Simulation summary

Formula & Space group & Case & Method & Remark & Result \\
\hline
SiHMe3 adsorbed on amorphous SiO2 with 4.1 Si-CH3 per nm² & - & intact molecule, surface coverage 0.69 nm^-2 & RPBE-D3//r²SCAN+rVV10 & not checked against measurements; one small patch, and a learned potential made the glass & adsorption energy E$_{ads}$ (negative = exothermic) -0.46 eV \\
amorphous Ga-Zn oxide (Ga:Zn = 1:1) & - & O atom (bonded to 2 Ga and 1 Zn; 3.29 Å from the defect) at an O vacancy (charge +2; the missing O was bonded to 2 Ga and 1 Zn; nearest metals Zn at 2.7 Å, Ga at 2.7 Å, Ga at 3.1 Å, Zn at 3.7 Å and Ga at 3.8 Å) & DFT-r2SCAN & such values missed their lab check; a learned potential made the glass & C_Q (e²qQ/h) of ¹⁷O 6.37 MHz; quadrupole asymmetry parameter η 0.23 \\
an isolated pair of neutral In and Re atoms & - & lowest electronic state found, spin-unrestricted & scalar-relativistic Hartree-Fock & unlike r2SCAN's & net number of unpaired spins at a separation of 0.7 Å 2; net number of unpaired spins at a separation of 0.8 Å 2; net number of unpaired spins at a separation of 1.3 Å 2; net number of unpaired spins at a separation of 1.5 Å 4; net number of unpaired spins at a separation of 1.6 Å 4 \\
gaseous Si(tBu)F2 & - & name: (tert-butyl)difluorosilicon & ωB97X-D3(BJ) & - & center-to-ligand Si-C separation 1.895 Å; center-to-ligand Si-F separation 1.607 Å; angle between the Si–C and Si–F bonds 108 deg; ∠F–Si–F 106 deg \\
Ni$_{2}$Si (101) surface & Pnma & outer planes as cut: Ni/Si/Si/Ni at depths of 0.0/0.3/1.1/1.3 Å, axes: 5.0 × 3.7 × 7.0 Å & RPBE//rev-vdW-DF2 & not checked against measurements & surface energy (at mid-range chemical potentials) 1.9 J m⁻² \\
wurtzite ZnO with Ga on 8.33% of the cation sites and compensating vacancies on 4.17% of the cation sites & - & stress-free, one quasi-random Zn42Ga4O48 cell & r²SCAN+rVV10 & not checked against measurements & kt2 (electromechanical coupling) 9.4 % \\
monoclinic (P21/c) Hf0.5Zr0.5O2 with La on 6.25% of the cation sites and compensating vacancies on 1.56% of the O sites & - & clamped to the polar phase's (111) plane at +2% biaxial strain, in its own lowest orientation, one quasi-random Hf15Zr15La2O63 cell & DFT-r2SCAN & not checked against measurements & total energy difference with respect to the Pca2_1 ferroelectric film -5.5 meV per formula unit \\
wurtzite AlN & P63mc & interstitial Ni, charge +2, 2 unpaired electrons, no free-carrier scattering, 1e20 defects/cm³ & HSE06 (partly with r²SCAN force constants) + T-matrix and Boltzmann transport & the same calculation in r2SCAN missed its lab check on dopants that give free carriers; the defect's scattering is probably a little low; leaves out scattering by the defect's spin or reorientation & mean phonon-defect scattering rate τ⁻¹ at a frequency of 2 THz 0.78 ns⁻¹; mean phonon-defect scattering rate τ⁻¹ at a frequency of 3 THz 4.9 ns⁻¹; mean phonon-defect scattering rate τ⁻¹ at a frequency of 4 THz 21 ns⁻¹; mean phonon-defect scattering rate τ⁻¹ at a frequency of 6 THz 180 ns⁻¹; mean phonon-defect scattering rate τ⁻¹ at a frequency of 8 THz 120 ns⁻¹; mean phonon-defect scattering rate τ⁻¹ at a frequency of 12 THz 150 ns⁻¹ \\
fluorine-doped silicate glass (SiOF) with 7 at% F (Si$_{36}$F$_{8}$O$_{68}$ supercell) & - & reaction Si-F + HF → Si-F + HF of one molecule with one Si-F bond, at one 1.58 Å bond picked for a low transition state, with the attacked Si bonded to F at 1.58, O at 1.60, O at 1.61 and O at 1.61 Å, and the leaving F to Si at 1.58 Å, the 2nd of 2 such & r²SCAN on r²SCAN+rVV10 geometries & the same calculation in r2SCAN+rVV10 missed its lab check on reaction energies; the glass is a bond-switching model; an exchange, so it measures only a rearrangement of the glass & reaction energy E$_{rxn}$ (w.r.t. the isolated molecule and bare glass, by-product outgassed, negative if downhill) 0.00 eV \\
gas-phase electron-impact dissociative ionization TaCl$_{5}$(CO) + e⁻ → Cl⁺ + TaCl$_{4}$(CO) + 2e⁻ & - & - & B2GP-PLYP-D3(BJ)//ωB97X-D3(BJ) & not checked against measurements & E$_{th}$ (thermochemical, 0 K) 16.48 eV \\
single Ru adatom on the Ir(110) surface & - & - & DFT-PBEsol & the same calculation in r2SCAN+rVV10 missed its lab check on metal adatoms; functionals disagree on its spin & E$_{ad}$, free-atom reference (negative for exothermic adsorption) -6.965 eV \\
interstitial H in amorphous In-Ga-Zn oxide (In:Ga:Zn = 2:1:1) & - & mean over samples & HISS + transition-state theory with r²SCAN prefactors & a learned potential made the glass; the activation energy is too high, to judge by measurements & E$_{a}$(D) of the defect (q = +1, 100–400 °C) 1.37 eV \\
CH$_{3}$C(CH$_{3}$)N/Mo(111) & - & - & rev-vdW-DF2 & this method missed its lab check & formation energy w.r.t. CH$_{4}$(g) + NH$_{3}$(g) + H$_{2}$(g) 1.18 eV \\
nickel at the coincidence-lattice interface of iridium (111) with the titanium-terminated (111) face of TiN & - & substituting on the most open Ir site, one solute atom per 1.02 nm², matched at 16:13 surface cells, rotated by 13.9°, TiN strained by 0.8% and 0.8% & DFT-r2SCAN & not checked against measurements; an idealized interface, with no sites tried inside the TiN & solute binding energy relative to a substitutional site in bulk Ir, negative if bound 0.11 eV \\
HfN & Fm-3m & Na on Hf's site & RPBE on r²SCAN geometries & not checked against measurements & dissolution energy of Na with elemental bulk Na and Hf as reference states 1.22 eV \\
AlAs & - & B interstitial (B$_{i}$), 1×10²⁰ cm⁻³ of defects in the +1 charge state, neglecting phonon-carrier scattering & PBEsol (partly with r²SCAN force constants) + T-matrix and Boltzmann transport & the same calculation in r2SCAN missed its lab check on dopants that give free carriers; the defect's scattering is probably a little low; from a small supercell, whose images affect the defect strongly; rough, as a distortion around the defect is nearly unstable; rough, as it relaxed to another structure than r2SCAN's; that move may be an artifact of one k-point & mean phonon-defect scattering rate τ⁻¹ at a frequency of 0.5 THz 0.054 ns⁻¹; mean phonon-defect scattering rate τ⁻¹ at a frequency of 1 THz 31 ns⁻¹; mean phonon-defect scattering rate τ⁻¹ at a frequency of 1.5 THz 7.0 ns⁻¹; mean phonon-defect scattering rate τ⁻¹ at a frequency of 2 THz 17 ns⁻¹; mean phonon-defect scattering rate τ⁻¹ at a frequency of 3 THz 88 ns⁻¹; mean phonon-defect scattering rate τ⁻¹ at a frequency of 4 THz 77 ns⁻¹ \\
O vacancy with added 2 H near the interface of Al2O3 on Si(001) & - & 0.2 Å into the amorphous Al2O3 from interface 1, the upper (001) face of Si against Al2O3 & DFT-HSE06 & one site in one model & net magnetic moment (spin only) in charge state 0 0.00 Bohr magnetons \\
bulk solid PdCl$_{2}$ & Pnnm & etch reaction PdCl2(s) + Hacac(g) → PdCl(acac)(g) + HCl(g) & rev-vdW-DF2//r²SCAN+rVV10 & only r2SCAN+rVV10 has a lab check's verdict & energy of the overall reaction per atom removed 2.16 eV \\
NH$_{3}$ binding to [Fe(H$_{2}$O)$_{6}$]³⁺ in water (giving [Fe(NH$_{3}$)(H$_{2}$O)$_{5}$]³⁺ + H$_{2}$O) & - & - & ωB97M-V/SMD//B3LYP-D4 with 12 explicit outer waters & this method missed its lab check; the method's mean absolute error on like measurements is 1.8 log units & log₁₀ K$_{bind}$ (25 °C) 3.5; standard Gibbs free energy of reaction at 25 °C -20.0 kJ/mol \\
zinc-blende SiGe & - & P hopping between interstitial positions, an ordered alloy, path: the lowest for long-range travel, charge -1 & DFT-r2SCAN & a rival form or path lies close; not checked against measurements & migration barrier at a hydrostatic volumetric strain of -1.5% 0.665 eV; migration barrier at a hydrostatic volumetric strain of +1.5% 0.653 eV; migration energy at +2% biaxial strain in the (001) plane for the most favorable orientation 0.502 eV; activation energy for migration in the most favorable orientation, uniaxially stressed along [110] to -1% strain 0.609 eV; activation energy for migration in the most favorable orientation, uniaxially stressed along [110] to +1% strain 0.654 eV \\
4H-SiC & - & P–N complex (P$_{C}$–N$_{i}$), ground-state structure at each charge state q & DD-r²SCAN & not checked against measurements & relaxation volume ΔV$_{rel}$ of the 0 charge state 21.5 Å3; formation energy sensitivity to equibiaxial tensile strain in the (001) plane for the defect with charge 0, ∂E$_{form}$/∂ε -680 meV/%; strain derivative of the defect formation energy for uniaxial stress along [100] (tensile strain positive), charge state 0, minimum over defect orientations -356 meV/%; maximum ∂E$_{form}$/∂ε over orientations, uniaxial tension along [100] with lateral relaxation, charge state 0 -149 meV/% \\
MoO$_{2}$(NH$_{2}$)Cl$_{2}$* → MoO$_{2}$Cl$_{2}$* + NH$_{2}$* on the Mo/N-terminated β-Mo$_{2}$N(001) surface & - & - & harmonic transition-state theory on r²SCAN+rVV10//rev-vdW-DF2 & the same calculation in rev-vdW-DF2 missed its lab check on barriers & decadic logarithm of the forward rate coefficient in s⁻¹ at 200 °C 7.5; decadic logarithm of the forward rate coefficient in s⁻¹ at 300 °C 8.4; decadic logarithm of the forward rate coefficient in s⁻¹ at 400 °C 9.1; lg(k$_{rev}$/s⁻¹) at 300 °C, site-normalised, unit coverages 2.5 \\
amorphous 5:1:6 indium-gallium-zinc oxide & - & O atom (neighbours Zn at 1.96 Å (which has 4 O), Zn at 1.99 Å (5 O), Zn at 2.07 Å (4 O), In at 2.18 Å (5 O)), pristine structure from quench run 4 & HSE06 ΔSCF on r²SCAN geometries & not checked against measurements; a learned potential made the glass & O 1s XPS binding energy shift vs. the mean over O atoms in the defect-free film -0.05 eV \\
bare monoclinic ZrO2(001) & - & surface O atom (bonded to 3 Zr; 1.7 Å below the surface's top heavy atom; one of 4 alike) & r²SCAN+rVV10 & the surface is metastable, as it has a lower form & shortest O–Zr bond length 1.97 Å; longest O-Zr bond distance 2.23 Å \\
h-BN & - & boron–nitrogen divacancy (VB–VN), at the measured lattice, charge -1, spin 1/2, about C2v symmetry, nucleus: B with 3 N at 1.44 to 1.47 Å, 2.87 Å from the atom with the most spin, mean of 2 alike & DFT-HSE06 & in a test radical the isotropic part was over 25% off the all-electron value & isotropic ¹¹B hyperfine coupling constant -1.41 MHz; dipolar hyperfine coupling T of ¹¹B (A∥ = a$_{iso}$ + 2T) 0.71 MHz \\
the aqueous cleavage of the Si-N bond of Si(OH)3-NHSi(CH3)3 (a cluster model of SiCN) by H3PO4 & - & 3 further explicit waters, etchant at 1 mol/L, associative path & ωB97M-V/C-PCM//B3LYP-D4 & this method missed its lab check; the change with temperature is unreliable; ωB97M-V's Si-N barriers are far below those from measured etch rates & log10 of the per-bond transition state theory rate in s⁻¹ at 80 °C in 1 M etchant 8.4; log10 of the per-bond transition state theory rate in s⁻¹ at 160 °C in 1 M etchant 7.1 \\
gas-phase reaction Si(iBu)Cl3 → SiHCl3 + Me2C=CH2 & - & - & r²SCAN-D4//PBE0-D3(BJ) & not checked against measurements & molar enthalpy of reaction, Δ_rH_m, at 298 K 126.0 kJ/mol \\
gas-phase reaction GeH3(NHMe) → GeH4 + HN=CH2 & - & - & CCSD(T)//PBE0-D3(BJ) & not checked against measurements & enthalpy of activation at 298 K (one step) 349.2 kJ/mol \\
amorphous InGaZnO4 & - & Zn atom (bonded to 3 O; 3.51 Å from the defect) at an O vacancy (charge 0; the missing O was bonded to 2 In and 1 Zn; nearest metals Zn at 1.7 Å, In at 1.8 Å, In at 2.2 Å, Zn at 2.7 Å and Zn at 3.1 Å) & LAK on r²SCAN geometries & such values missed their lab check; a learned potential made the glass & ⁶⁷Zn quadrupole coupling constant (C_Q) 53.3 MHz \\
gas-phase dissociation GeMeCl3 → GeCl3 + CH3 & - & - & r²SCAN-D4//ωB97X-D3(BJ) & not checked against measurements & bond cleavage energy at 0 K 3.06 eV \\
wurtzite AlN alloyed with Y at 16.7% of the cation sites & - & single-domain (0001) epitaxial film, +2% biaxial strain, alloy modeled by one Al$_{40}$Y$_{8}$N$_{48}$ SQS & r²SCAN+rVV10 & this method missed its lab check & d$_{33}$,eff of a clamped film along the film normal 8.34 pm/V \\
TiCl$_{4}$(ads) → TiCl$_{3}$(ads) + Cl(ads) on TiSi$_{2}$(111) (C54 phase, Si termination, Ti precoverage 17.6 nm⁻²) & - & supercell area of 1.36 nm² & rev-vdW-DF2 & this method missed its lab check on clean surfaces' barriers; it may split as it lands; the program warned about an electronic state & E$_{a}$ from the adsorbed reactant 0.19 eV \\